Calculated properties

La2Ir2Ni (Immm), (100) surface, 4.3 Å film
functional: DFT-PBEsol
computed energy band gap: 0.00 eV

ordered Hf$_{0.4}$Zr$_{0.4}$Ti$_{0.2}$Se$_2$ (P3m1, no. 156), neutral point defect Va$_{Hf}$ (site 2 of 2), cell size N$_{atoms}$ = 45
functional: rVV10
density of states within about 0.4 eV of the Fermi energy: 0.389 states/eV per atom